DFT results

formula  symmetry  case  method  remark  result
trigonal Ge₂SiC  P3m1  at p = 1 GPa  GFN1-xTB (tight binding)  -  density of states N(E) averaged over approximately EF ± 0.2 eV 0.451 states/eV per atom; Fermi-surface average of vF 5.281 10⁵ m/s
tetragonal BaFe₂S₄  I4/m  uniaxial strain ∥ [001]: -1.5%, transverse dimensions constant  AM05  doubtful: the average over energy may be far from the value at the Fermi level itself, and can even change the other way  density of states N(E) averaged over approximately EF ± 0.2 eV 0.669 states/eV per atom
cubic Li₂PdCd  Fm3̄m  at the lattice parameters of Li₂PdAg  GGA-PBE  -  density of states N(E) averaged over approximately EF ± 0.2 eV 0.323 states/eV per atom
orthorhombic TiMoGeSi₃  Amm2  -  r²SCAN  -  density of states N(E) averaged over approximately EF ± 0.2 eV 0.387 states/eV per atom
orthorhombic MnFe₃  Cmmm  -  WC  doubtful  density of states N(E) averaged over approximately EF ± 0.2 eV 1.681 states/eV per atom; Fermi-surface average of vF 2.900 10⁵ m/s
hcp Zn  P6₃/mmc  -1% strain applied along the [0001] axis  TPSS  -  density of states N(E) averaged over approximately EF ± 0.2 eV 0.197 states/eV per atom; Fermi-surface average of vF 14.58 10⁵ m/s
monoclinic TaHf₃Si₃Ge  Pm  at the lattice parameters of TaTi₃Si₃Ge  vdW-DF-cx  -  density of states N(E) averaged over approximately EF ± 0.2 eV 0.449 states/eV per atom
MoSbF  P-6m2  on the lattice of MoAsF  rVV10  -  density of states N(E) averaged over approximately EF ± 0.2 eV 0.737 states/eV per atom; spin polarization ratio near the Fermi energy 29.96 %; maximum spin magnetic moment on a single atom 0.720 μ_B
rhombohedral InGa₃P₂Sb₂  R3m  -  rev-vdW-DF2  -  density of states N(E) averaged over approximately EF ± 0.2 eV 0.049 states/eV per atom
hexagonal Cu₆GaBi  P6̄m2  biaxially strained by +1% in the (0001) plane, cell otherwise fixed  GGA-PBE  -  density of states N(E) averaged over approximately EF ± 0.2 eV 0.311 states/eV per atom; mean in-plane stress (negative in compression) 1.799 GPa
tetragonal CaHg₂P₂  I4/mmm  -  r²SCAN  -  density of states N(E) averaged over approximately EF ± 0.2 eV 0.393 states/eV per atom
tetragonal BaAg₂As₂  I4/mmm  +3% strain applied along the [100] axis  GGA-PBEsol  -  density of states N(E) averaged over approximately EF ± 0.2 eV 0.389 states/eV per atom; strain energy 4.526 meV/atom; uniaxial stress (tension positive) 2.155 GPa
orthorhombic MoAl  Cmmm  -  r²SCAN  -  density of states N(E) averaged over approximately EF ± 0.2 eV 0.520 states/eV per atom; Fermi-surface average of vF 6.499 10⁵ m/s
monoclinic MnFe₂Co  P2/m  biaxially strained by +2% in the (001) plane, cell otherwise fixed  r²SCAN  -  density of states N(E) averaged over approximately EF ± 0.2 eV 0.535 states/eV per atom; Fermi-surface average of vF 3.889 10⁵ m/s; spin polarization ratio near the Fermi energy -45.78 %; maximum spin magnetic moment on a single atom 3.311 μ_B
monoclinic Ag₂CuSn  Pm  -  GGA-PBEsol  -  density of states N(E) averaged over approximately EF ± 0.2 eV 0.274 states/eV per atom
hexagonal NbReS₂Se₂  P6̄m2  uniaxial strain ∥ [11̄00]: +2%, transverse dimensions constant  r2SCAN+D3(BJ)  -  density of states N(E) averaged over approximately EF ± 0.2 eV 0.661 states/eV per atom; strain energy 3.487 meV/atom; uniaxial stress (tension positive) 2.903 GPa
rhombohedral InGaAs₂  R3̄m  -  r²SCAN  -  density of states N(E) averaged over approximately EF ± 0.2 eV 0.531 states/eV per atom; Fermi-surface average of vF 7.746 10⁵ m/s
TaMnRuAl  F-43m  -  WC  -  density of states N(E) averaged over approximately EF ± 0.2 eV 0.851 states/eV per atom; Fermi-surface average of vF 2.375 10⁵ m/s; spin polarization ratio near the Fermi energy -66.20 %; maximum spin magnetic moment on a single atom 0.759 μ_B
VWC2  P-6m2  -  rSCAN  -  density of states N(E) averaged over approximately EF ± 0.2 eV 0.508 states/eV per atom; Fermi-surface average of vF 4.779 10⁵ m/s
Ni3Ir  Pmm2  on the lattice of Ru3Ir  LDA  -  density of states N(E) averaged over approximately EF ± 0.2 eV 2.094 states/eV per atom; Fermi-surface average of vF 1.566 10⁵ m/s; spin polarization ratio near the Fermi energy -46.17 %; maximum spin magnetic moment on a single atom 0.728 μ_B
orthorhombic Au₄PdIn₂Sn  Pmm2  -  GGA-PBE  -  density of states N(E) averaged over approximately EF ± 0.2 eV 0.367 states/eV per atom
L12 ScPd₃  -  -  GGA-PBE  -  density of states N(E) averaged over approximately EF ± 0.2 eV 0.647 states/eV per atom; Fermi-surface average of vF 3.666 10⁵ m/s
orthorhombic AuSn₂Sb₂  C222  uniaxial strain ∥ [100]: -2.25%, transverse dimensions constant  r²SCAN  -  density of states N(E) averaged over approximately EF ± 0.2 eV 0.435 states/eV per atom
hexagonal ZrWC₂  P6̄m2  +2.4% equibiaxial strain in (0001)  LDA  -  density of states N(E) averaged over approximately EF ± 0.2 eV 0.643 states/eV per atom; Fermi-surface average of vF 2.938 10⁵ m/s
rhombohedral Si₅C₄Ge  R3m  at p = 4 GPa  GFN1-xTB (tight binding)  -  density of states N(E) averaged over approximately EF ± 0.2 eV 0.166 states/eV per atom
cubic NiAu₄  Im3̄m  -  r²SCAN  -  density of states N(E) averaged over approximately EF ± 0.2 eV 0.611 states/eV per atom
B2 NiAl  Pm-3m  at 1.5 GPa  r2SCAN+rVV10  -  density of states N(E) averaged over approximately EF ± 0.2 eV 0.398 states/eV per atom; Fermi-surface average of vF 7.209 10⁵ m/s
Bi3Se2S  P-3m1  -  PBE+D3  doubtful  density of states N(E) averaged over approximately EF ± 0.2 eV 0.479 states/eV per atom
tetragonal EuTiO₃  -  -1.2% equibiaxial strain in (001)  LDA  doubtful  density of states N(E) averaged over approximately EF ± 0.2 eV 0.742 states/eV per atom; spin polarization ratio near the Fermi energy 70.96 %
zinc-blende CuO  -  -  r²SCAN  -  density of states N(E) averaged over approximately EF ± 0.2 eV 1.132 states/eV per atom; Fermi-surface average of vF 2.872 10⁵ m/s
orthorhombic InSb  Pmmn  uniaxial strain ∥ [010]: -3%, transverse dimensions constant  GGA-PBE  -  density of states N(E) averaged over approximately EF ± 0.2 eV 0.418 states/eV per atom; Fermi-surface average of vF 10.77 10⁵ m/s; uniaxial stress (tension positive) -3.219 GPa
orthorhombic RuNb₂WC₄  Pmm2  -  revPBE  -  density of states N(E) averaged over approximately EF ± 0.2 eV 0.410 states/eV per atom